Computed values

We ran GGA-PBEsol on a single Ru adatom on a (1×1) Ru monolayer on W(110) (remark: the clean slab's structure differs between functionals; the added element's arrangement is assumed) and found that its shortest interatomic distance to Ru at the equilibrium adsorption site (lowest in energy) is 2.36 Å, its height h at the preferred adsorption site, above the top atom of the clean surface is 1.22 Å, its Bader charge at the lowest-energy site is -0.14 e and its adatom spin moment magnitude (Hirshfeld) at the preferred adsorption site is 0.00 μB.

When a Ti-for-Zr substitution complexed with a F interstitial defect (Ti$_{\mathrm{Zr}}$–F$_{\mathrm{i}}$) in baddeleyite (zirconium oxide) (charge -2, spin 1/2, about C1 symmetry, nucleus: O with 2 Zr at 2.04 to 2.07 Å, 1 Ti at 2.13 Å and 1 F at 2.30 Å, 2.13 Å from the atom with the most spin) is calculated with PBEsol on HSE06 geometries, the ¹⁷O A$_{iso}$ is 1.59 MHz, the electron–nuclear dipolar coupling constant T for ¹⁷O (A∥ = A$_{iso}$ + 2T) is -2.05 MHz, the ¹⁷O quadrupole coupling constant is 2.41 MHz and the net spin within the atom's Voronoi cell is 0.017 electrons.